Calculated properties

Crystal; Space group; Functional; Result
Ni2Pt; Cm; r2SCAN meta-GGA; minimum nickel–platinum bond distance d_min 2.53 Å
FeSbO2F2; C2/c; r²SCAN+U; "shear elastic modulus 52.2 GPa; elastic modulus (E) 125 GPa; Poisson ratio (ν) 0.20; density 5.17 g/cm3; bulk modulus B 64.3 GPa; Ranganathan–Ostoja-Starzewski anisotropy index 0.78"